Computed values

Formula & Symmetry & Method & Remark & Electron effective mass m* [m0] \\
\hline
Tl$_2$In$_3$Br$_3$I$_2$ & #12 & LDA & - & 0.22 \\
YScIn$_2$N$_4$ & #99 & HISS & - & 0.36 \\
Be6ZnS2Se5 & R3m & HSE06 & - & 0.35 \\
Ga3SeS2 & P-1 & rVV10 & doubtful: it relaxed to a cell whose proportions differ from the given one's by over 8% & 0.13 \\